Calculated properties

ZnInGaO₄ (space group #160), substitutional niobium on the zinc site, ordered model, charge +3, no free-carrier scattering, 1e20 defects/cm³, averaged over directions | HSE06 (partly with r2SCAN force constants) + T-matrix and Boltzmann transport (remark: the same calculation in r2SCAN missed its lab check on dopants that give free carriers; the defect's scattering is probably a little low; the real, disordered material conducts heat much less well) | lattice thermal conductivity (T = 300 K, boundary mean free path Λb = 20 nm) 4.75 W/mK | lattice thermal conductivity (T = 300 K, boundary mean free path Λb = 100 nm) 7.55 W/mK | lattice thermal conductivity (T = 300 K, boundary mean free path Λb = 1000 nm) 12.0 W/mK
cubic diamond (C), substitutional sulfur, charge +1, 1 unpaired electron, no free-carrier scattering, 1e20 defects/cm³ | PBEsol (partly with r2SCAN force constants) + T-matrix and Boltzmann transport (remark: the same calculation in r2SCAN missed its lab check on dopants that give free carriers; leaves out scattering by the defect's spin or reorientation; from a small supercell, whose images affect the defect strongly; the force constants are rough) | lattice thermal conductivity (T = 300 K, boundary mean free path Λb = 20 nm) 59.4 W/mK | lattice thermal conductivity (T = 300 K, boundary mean free path Λb = 100 nm) 143 W/mK | lattice thermal conductivity (T = 300 K, boundary mean free path Λb = 1000 nm) 261 W/mK
4H-SiC, substitutional gallium on the carbon site, 4H polytype, hexagonal (h) C site, charge +2, 3 unpaired electrons, no free-carrier scattering, 1e20 defects/cm³, averaged over directions | r2SCAN + T-matrix and Boltzmann transport (remark: this method missed its lab check on dopants that give free carriers; leaves out scattering by the defect's spin or reorientation) | LTC at 300 K with the defect modelled solely by its mass difference ΔM 206 W/mK
wurtzite InN, substitutional fluorine on the nitrogen site, charge +2, no free-carrier scattering, 1e20 defects/cm³, averaged over directions | HSE06 (partly with r2SCAN force constants) + T-matrix and Boltzmann transport (remark: the same calculation in r2SCAN missed its lab check on dopants that give free carriers; the defect's scattering is probably a little low) | LTC at 300 K with the defect modelled solely by changes in interatomic force constants 58.6 W/mK